| crystal | symmetry | theory | remark | result |
|---|---|---|---|---|
| intermetallic Nd$_2$Cu$_2$Cd | Cmmm | r²SCAN | - | Δa/a (%) per 1% ΔV/V 0.10; relative change in lattice constant b (%) for a volume expansion of 1% 0.34; percentage lattice strain Δc/c at 1% volume dilatation 0.56 |
| InGaAs2 | I-42d | r2SCAN+rVV10 | - | Δa/a (%) per 1% ΔV/V 0.33; percentage lattice strain Δc/c at 1% volume dilatation 0.34 |
| Ag$_2$HfO$_6$Te | R3 | r²SCAN | - | Δa/a (%) per 1% ΔV/V 0.11; percentage lattice strain Δc/c at 1% volume dilatation 0.77 |
| hafnium copper silicide (HfCuSi$_2$) | P4/nmm | r²SCAN | - | Δa/a (%) per 1% ΔV/V 0.28; percentage lattice strain Δc/c at 1% volume dilatation 0.43 |
| Ba$_6$N$_6$OOs$_2$ | R-3 | r²SCAN | - | Δa/a (%) per 1% ΔV/V 0.24; percentage lattice strain Δc/c at 1% volume dilatation 0.52 |
| zirconium sulfide (ZrS$_3$) | P2$_1$/m | r2SCAN+rVV10 | - | Δa/a (%) per 1% ΔV/V 0.24; relative change in lattice constant b (%) for a volume expansion of 1% 0.12; percentage lattice strain Δc/c at 1% volume dilatation 0.65 |
| chalcopyrite GaAs$_{0.5}$P$_{0.5}$ | I-42d | r²SCAN | - | Δa/a (%) per 1% ΔV/V 0.34; percentage lattice strain Δc/c at 1% volume dilatation 0.33 |
| R-Nb$_2$O$_5$ | - | r²SCAN | - | Δa/a (%) per 1% ΔV/V 0.22; relative change in lattice constant b (%) for a volume expansion of 1% 0.28; percentage lattice strain Δc/c at 1% volume dilatation 0.50 |
| platinum selenide (PtSe$_2$) | R-3m | r2SCAN+rVV10 | - | Δa/a (%) per 1% ΔV/V 0.09; percentage lattice strain Δc/c at 1% volume dilatation 0.82 |
| InN$_7$P$_4$ | Pmn2$_1$ | r²SCAN | - | Δa/a (%) per 1% ΔV/V 0.32; relative change in lattice constant b (%) for a volume expansion of 1% 0.36; percentage lattice strain Δc/c at 1% volume dilatation 0.33 |
| Hg$_3$S$_2$Se | Cc | r2SCAN+rVV10 | - | Δa/a (%) per 1% ΔV/V 0.33; relative change in lattice constant b (%) for a volume expansion of 1% 0.33; percentage lattice strain Δc/c at 1% volume dilatation 0.33 |
| Cd4ZnTe5 | R3m | r2SCAN+rVV10 | - | Δa/a (%) per 1% ΔV/V 0.35; percentage lattice strain Δc/c at 1% volume dilatation 0.30 |
| Ag2PdO2 | Immm | r²SCAN | - | Δa/a (%) per 1% ΔV/V 0.32; relative change in lattice constant b (%) for a volume expansion of 1% 0.07; percentage lattice strain Δc/c at 1% volume dilatation 0.61 |
| Ba$_3$P$_2$S$_8$ | P-3m1 | r2SCAN+rVV10 | - | Δa/a (%) per 1% ΔV/V 0.37; percentage lattice strain Δc/c at 1% volume dilatation 0.27 |
| zinc indium tin phosphide (ZnIn$_2$SnP$_4$) | I-42m | r²SCAN | - | Δa/a (%) per 1% ΔV/V 0.34; percentage lattice strain Δc/c at 1% volume dilatation 0.31 |
| strontium scandium chromium oxide (Sr$_3$ScCrO$_6$) | R-3c | r2SCAN+U | - | Δa/a (%) per 1% ΔV/V 0.36; percentage lattice strain Δc/c at 1% volume dilatation 0.27 |
| MgSiAsP | I212121 | r²SCAN | - | Δa/a (%) per 1% ΔV/V 0.25; relative change in lattice constant b (%) for a volume expansion of 1% 0.25; percentage lattice strain Δc/c at 1% volume dilatation 0.50 |
| epsilon-Fe2N | P-31m | r²SCAN | In frozen waves, with the same functional and other k-points, the mode nearest to the one at 231 cm⁻¹ lies at 216, so that frequency is doubtful; In frozen waves, with the same functional and other k-points, the mode nearest to the one at 572 cm⁻¹ lies at 600, so that frequency is doubtful | Δa/a (%) per 1% ΔV/V 0.33; percentage lattice strain Δc/c at 1% volume dilatation 0.34 |
| chalcopyrite ZnSiP2 | I-42d | r²SCAN | - | Δa/a (%) per 1% ΔV/V 0.34; percentage lattice strain Δc/c at 1% volume dilatation 0.31 |
| barium gadolinium oxide (BaGdO$_3$) | Imma | r²SCAN | - | Δa/a (%) per 1% ΔV/V 0.37; relative change in lattice constant b (%) for a volume expansion of 1% 0.39; percentage lattice strain Δc/c at 1% volume dilatation 0.25 |
| Ba3Si6O9N4 | P3 | r²SCAN | - | Δa/a (%) per 1% ΔV/V 0.23; percentage lattice strain Δc/c at 1% volume dilatation 0.53 |
| bismuth zinc oxide (BiZnO$_3$) | R3 | r²SCAN | - | Δa/a (%) per 1% ΔV/V 0.26; percentage lattice strain Δc/c at 1% volume dilatation 0.48 |
| 1T-HfTe2 | P-3m1 | r2SCAN+rVV10 | - | Δa/a (%) per 1% ΔV/V 0.20; percentage lattice strain Δc/c at 1% volume dilatation 0.60 |
| sodium vanadium oxide (NaVO$_2$) | C2/m | r2SCAN+U | - | Δa/a (%) per 1% ΔV/V 0.35; relative change in lattice constant b (%) for a volume expansion of 1% 0.26; percentage lattice strain Δc/c at 1% volume dilatation 0.40 |